Simulation summary

r2SCAN predicts that the (001) surface of TiNi4P2 in P42/mnm (7.0 Å film) has a calculated electronic band gap of 0.00 eV.